Calculated properties

formula & case & theory & remark & result \\
\hline
SiH2 on an otherwise clean Ir(111) surface & coverage 0.98 per nm², reacted: split into SiH (on Ir) and H (on Ir), 1 Si-H bond opened & r2SCAN+rVV10 & - & net Bader charge on the adsorbate's original atoms 1.38 e; ΔΦ -0.42 eV \\
Si2H6 on an otherwise clean Pt(111) surface & coverage 0.94 per nm², reacted: split into 2 × SiH (on Pt) and 4 × H (on Pt), 4 Si-H and 1 Si-Si bonds opened & r2SCAN+rVV10 & some Bader basins are ill defined & net Bader charge on the adsorbate's original atoms 3.06 e \\
F2 on an otherwise clean Ru(0001) surface & coverage 0.99 per nm², reacted: split into 2 × F (on Ru), 1 F-F bond opened & r2SCAN+rVV10 & - & net Bader charge on the adsorbate's original atoms -1.33 e; ΔΦ 0.22 eV \\
GaMe3 adsorbed on bare Pd(111) & coverage 0.95 per nm², reacted: split into GaCH3 (on Pd) and 2 × CH3 (on Pd), 2 Ga-C bonds opened & r2SCAN+rVV10 & - & net Bader charge on the adsorbate's original atoms 0.46 e; ΔΦ -0.73 eV \\
Cl2 on an otherwise clean W(110) surface & coverage 0.88 per nm², reacted: split into 2 × Cl (on W), 1 Cl-Cl bond opened & r2SCAN+rVV10 & - & net Bader charge on the adsorbate's original atoms -1.27 e; ΔΦ -0.28 eV \\
ZnEt2 adsorbed on bare CoSi2(111), ending in a Si-Co-Si trilayer & coverage 0.91 per nm², reacted: split into ZnC2H5 (on Co and Si) and C2H5 (on Si), 1 Zn-C bond opened & r2SCAN+rVV10 & - & net Bader charge on the adsorbate's original atoms -0.33 e; ΔΦ -0.37 eV \\
clean p(2×2) Ge(100) with tilted (buckled) surface dimers and adsorbed ClF3 & coverage 0.78 per nm², reacted: split into Cl (on Ge) and 3 × F (on Ge), 3 Cl-F bonds opened & r2SCAN+rVV10 & - & net Bader charge on the adsorbate's original atoms -2.65 e; change in vacuum level on adsorption 1.05 eV \\
adsorbed HCl on the distorted bare c-TaN(100) surface & coverage 0.65 per nm², reacted: split into Cl (on Ta) and H (on Ta), 1 Cl-H bond opened & r2SCAN+rVV10 & the thin slab distorts; the surface is metastable, as it has a lower form & net Bader charge on the adsorbate's original atoms -1.14 e; ΔΦ 0.63 eV \\
XeF2 on β-Si3N4(0001) with surface coverages of 6.0 NH2/nm² and 6.0 NH/nm² & coverage 0.67 per nm², reacted: split into Xe (unbound), F (unbound) and F (on Si), 2 Xe-F bonds opened & r2SCAN+rVV10 & - & net Bader charge on the adsorbate's original atoms -1.72 e; change in vacuum level on adsorption 1.01 eV \\
GaMe2Cl adsorbed on bare Cu(111) & coverage 1.14 per nm², reacted: split into GaC2H6 (on Cu) and Cl (on Cu), 1 Ga-Cl bond opened & r2SCAN+rVV10 & - & net Bader charge on the adsorbate's original atoms -0.35 e; ΔΦ -0.29 eV \\
XeF2 adsorbed on Mo(110)-(2×1)-O with 0.5 ML O in threefold hollows & coverage 0.89 per nm², reacted: split into Xe (unbound) and 2 × F (on Mo), 2 Xe-F bonds opened & r2SCAN+rVV10 & - & net Bader charge on the adsorbate's original atoms -1.40 e; ΔΦ 0.11 eV \\
HCl adsorbed on fluorinated monoclinic HfO2(001) with 7.6 bridging F per nm² & coverage 0.95 per nm², reacted: split into Cl (on Hf) and H (on O), 1 Cl-H bond opened & r2SCAN+rVV10 & one of several forms of this termination; the surface is metastable, as it has a lower form & net Bader charge on the adsorbate's original atoms -0.04 e; change in vacuum level on adsorption 0.24 eV \\
clean alpha-phase Al2O3(0001) substrate after HCl adsorption & coverage 0.73 per nm², reacted: split into Cl (on Al) and H (on O), 1 Cl-H bond opened & r2SCAN+rVV10 & - & net Bader charge on the adsorbate's original atoms -0.23 e; change in vacuum level on adsorption 0.66 eV \\
H2O on clean AlN(10-10) & coverage 1.08 per nm², reacted: split into OH (on Al) and H (on N), 1 O-H bond opened & r2SCAN+rVV10 & - & net Bader charge on the adsorbate's original atoms -0.50 e; change in vacuum level on adsorption 0.30 eV \\
clean C54-TiSi2(001) with adsorbed SOCl2 & coverage 0.64 per nm², reacted: split into S (on Si and Ti), O (on Si and Ti) and 2 × Cl (on Ti), 1 S-O and 2 S-Cl bonds opened & r2SCAN+rVV10 & the thin slab distorts; the surface is metastable, as it has a lower form & net Bader charge on the adsorbate's original atoms -4.02 e; ΔΦ 0.85 eV \\
SiH3(NEt2) adsorbed on bare Rh(111) & coverage 1.01 per nm², reacted: split into SiC4H10N (on Rh) and 3 × H (on Rh), 3 Si-H bonds opened & r2SCAN+rVV10 & - & net Bader charge on the adsorbate's original atoms 0.63 e; ΔΦ -1.03 eV \\